A Si atom (bonded to 3 O at 1.61 to 1.65 Å and 1 Si at 2.56 Å; 1.3 Å from the defect's centre; 1.5 Å into the amorphous SiO2 from the interface) at an O vacancy (charge 0; 0.2 Å into the amorphous SiO2 from the interface) in a stack of SiO2 on Si(001) (model 2) was studied in r²SCAN ΔSCF on HSE06 geometries (remark: atoms' shifts narrowly missed their lab check; one small model of the interface; the frozen core made Si's shifts 12% too large in test molecules), where its Si 2p core-level shift (CLS) referenced to the same atom in the defect-free cell equals -0.91 eV.